Simulation summary

Co24Pt5 in I-43m, Fe_i defect by r2SCAN => change in the cell's net magnetic moment due to a single iron interstitial 3.01 μB
MnFe14Si in Cmmm, Fe_i defect by r2SCAN => change in the cell's net magnetic moment due to a single iron interstitial -2.49 μB
ordered NiGe0.5Si0.5 in P2_1/m, Fe_i defect by r2SCAN => change in the cell's net magnetic moment due to a single iron interstitial 0.00 μB